1. ZrVW (Cmcm): PBE B_0 177 GPa
2. tetragonal NbZrGe (I4/mmm): r2SCAN B_0 152 GPa
3. tetragonal Zn2AcSi2 (I4/mmm): r²SCAN+rVV10 B_0 85 GPa
4. Ru2TaSi (I4/mmm): PBE B_0 255 GPa
5. monoclinic sodium hydroxide (P2_1/c): r2SCAN B_0 34 GPa
6. hexagonal Mo2NbB6 (P6/mmm): r2SCAN B_0 307 GPa
7. trigonal In2AgYb3 (P-3m1): r2SCAN B_0 49 GPa
8. tetragonal Al2Lu5GdC2 (P4/mmm): r2SCAN B_0 91 GPa